Computed values

Formula, Case, Functional, Remark, Zn 1s BE shift (initial state only) vs. mean Zn BE of the defect-free film [eV], Initial-state ΔBE(Zn 1s) vs. the same atom without the defect [eV]
amorphous InGaZnO4 generated with a cooling rate of 270 K/ps, "Zn atom (bonded to 4 O; 2.91 Å from the defect) at interstitial H (charge +1; as a hydroxyl; nearest metals Ga at 2.4 Å, Zn at 2.4 Å, Zn at 2.6 Å, Zn at 2.9 Å and Zn at 3.2 Å)", r2SCAN meta-GGA, "not checked against measurements; a learned potential made the glass; without the cell's charged background, about 0.2 eV higher per unit of positive charge; with the core hole its sign may differ", 0.00, 0.06